compound & space group & functional & electron band mass [m0] \\
\hline
pyrochlore scandium disilicate & #227 & DFT (r2SCAN) & 1.81 \\